1. ordered Ba₀.₅Sr₀.₅La₂O₄ (Pmc2₁): the study of doping limits (r2SCAN, against HSE06's band edges) depth of the n-type pinning level below the bottom of the conduction band 0.39 eV, p-type Fermi level limit above E_v 1.39 eV
2. Ba15CdO4F24 (Cm), (24-1) surface: r2SCAN surface energy σ 0.36 J/m²